| formula | symmetry | case | functional | remark | result |
|---|---|---|---|---|---|
| Sn₅Pt₂ | R-3m, no. 166 | - | r2SCAN meta-GGA | - | near-Fermi-level density of states (DOS, window half-width ≈ 0.2 eV) 0.351 states/eV per atom |
| AuLaSrSTe₂ (010) | Cmcm, no. 63 | 14.4 Å film | DFT (PBEsol) | - | calculated band gap 0.55 eV |
| Al₂PAs (110) | I-42d, no. 122 | 5.9 Å film | r2SCAN+D3(BJ)-ATM | - | ionization energy 5.67 eV |
| Mn5Fe2Ni3 | P4/mmm | (110) surface, 8.0 Å film | r2SCAN meta-GGA | - | WF 4.42 eV |
| PtYP | P-6m2, no. 187 | scandium-for-yttrium substitution, 1 in 12 | r2SCAN meta-GGA | - | a 4.093 Å; c-axis length 3.901 Å; average bond length at the dopant site (12 nearest neighbors) 3.025 Å; relative change in mean atomic volume -0.867 % |
| RuIrCuAl | P4mm | (110) surface, 4.0 Å film | HSE06 hybrid DFT | doubtful: it includes the strain energy of another functional's geometry | surface energy σ 2.16 J/m2 |
| PtSc₆SeS | P-6, no. 174 | - | DFT (PBEsol) | - | polycrystalline longitudinal elastic wave velocity v_l 5.039 km s⁻¹; S-wave velocity of the polycrystalline material 2.658 km s⁻¹; elastic Debye temperature θ_D 331.9 K |
| AlGaIn₄Sb₆ | C2, no. 5 | thallium-for-indium substitution (site 1 of 4), 1 in 12 | DFT (PBEsol) | - | near-Fermi-level density of states (DOS, window half-width ≈ 0.4 eV) 0.399 states/eV per atom |